First-principles data

* individual molybdenum atom adsorbed on TiN(111) with a full oxygen adlayer continuing the nitrogen sublattice: RPBE (remark: the same calculation in r2SCAN+rVV10 missed its lab check on barriers; an idealized termination) hopping diffusion barrier in the easiest direction 1.045 eV
* RuSi (ruthenium monosilicide) (Pm-3m), random substitution of ruthenium by silicon, 2.8 defects per 100 lattice sites, i.e. 6% of the Ru sublattice: GGA-PBEsol typical distance from Ru to the nearest Ru 2.91 Å, typical distance from Ru to the nearest Si 2.49 Å, typical distance from Si to the nearest Si 2.84 Å
* β-Si3N4(0001) with 6.0 NH2 and 6.0 NH per nm², reaction N-H* + SiMe3Cl → N-SiMe2Cl* + CH4 (first ligand exchange), 1.50 nm² cell: HSE06-D3(BJ)//r2SCAN+rVV10 (remark: r2SCAN+rVV10 missed its lab check on barriers; a higher saddle may lie on the way) activation barrier (from the adsorbed state) 2.22 eV, transition-state energy (relative to the separated reactants) 1.71 eV, reverse barrier (from the adsorbed products) 3.07 eV, overall barrier (largest rise from any state to a later one, desorption included) 2.22 eV
* gaseous GeCl3(dmae)⁺, doublet, rearranged, cation of: trichloro(2-dimethylaminoethoxy)germane: ωB97X-D3(BJ) Hirshfeld charge on the Ge atom 0.48 e, least positive Hirshfeld charge on one Cl atom -0.11 e, most positive Hirshfeld charge on one Cl atom -0.05 e, Hirshfeld spin population on the Ge atom 0.00, Hirshfeld spin population on each Cl atom 0.00
* pseudomorphic Ni on Cu(111): GGA-PBEsol (remark: the same calculation in r2SCAN+rVV10 missed its lab check on wetting) energy per atom to add monolayer 1 from the unstrained bulk metal (negative if it wets) 0.26 eV, energy per atom to add monolayer 2 from the unstrained bulk metal 0.05 eV, energy per atom to add monolayer 3 from the unstrained bulk metal 0.01 eV, change in surface energy from the first monolayer, against the bulk metal 0.75 J/m², binding energy per atom of the first monolayer against free atoms (positive if bound) 5.20 eV, energy per atom to bury the first monolayer under the substrate's top layer -0.21 eV
* InP (indium phosphide), As in an interstitial position, μi = μi(pure element) for every species: HSE06 hybrid DFT (remark: a lower state may be missing; the guest may have taken a host atom's site; not checked against measurements) formation energy with Fermi level in mid gap 3.21 eV, most stable charge with Fermi level in mid gap 1 e, formation energy with Fermi level at valence band top (charge +1) 2.50 eV, formation energy with Fermi level at valence band top (charge 0) 3.30 eV
* Si(nPr)(OMe)3 adsorbed on Si(100)-(2×1), with one H on each dimer atom, molecularly adsorbed at 0.42 per nm²: r2SCAN+rVV10 (remark: not checked against measurements) adsorption energy (negative if bound) -0.47 eV
* TiCl4(CO)(g) dissociating to TiCl4(g) and CO(g): ωB97M-V//ωB97X-D3(BJ) (remark: not checked against measurements) bond dissociation energy at 0 K -0.01 eV
* the reaction CHCHCHCHCCHC* + O* → CCHCHCHCCHC* + OH* on Ru(10-11): optB88-vdW//rev-vdW-DF2 (remark: the same calculation in rev-vdW-DF2 missed its lab check) activation barrier from the separately adsorbed reactants 1.32 eV
* hydroxylated wurtzite ZnO(0001), with 5.6 bridging OH per nm², after replacing 3.7 OH per nm² by Cl, 1.08 nm² cell: r2SCAN+rVV10 (remark: from a provisional projection; the polar slab has an unscreened field) mean ICOHP of the intact back bonds to O before the modification (surface Zn bonded to 1 Cl of the added atoms) -1.98 eV, mean ICOHP of the intact back bonds to O after the modification (surface Zn bonded to 1 Cl of the added atoms) -1.97 eV
* In-Ga-Zn oxide (amorphous, 2:1:2 metal atomic ratio), In atom (with a share of the trapped electrons; neighbours O at 2.10, 2.23, 2.36 and 2.37 Å; nearest metal Zn at 2.81 Å; 5.36 Å from the defect) at interstitial H (charge -1; as a hydroxyl; nearest metals Ga at 2.5 Å, Ga at 2.6 Å, Zn at 2.7 Å, Zn at 2.7 Å and Zn at 3.0 Å): HSE06 ΔSCF on r2SCAN geometries (remark: not checked against measurements; a learned potential made the glass; it may ionize in a larger cell; metals trap two of the electrons, and in HSE06 such forms are almost never as stable as charge +1; includes a lasting rearrangement of the glass; without the cell's charged background, about 0.2 eV higher per unit of positive charge) core-level In 3d binding-energy shift (relative to its element's mean in the defect-free film) -0.71 eV
* AlH(CH3)* → Al(CH3)* + H* on the Al-terminated RuAl(100) surface: RPBE//rev-vdW-DF2 (remark: this method puts whole depositions too far uphill) reaction energy (each species adsorbed separately) 0.69 eV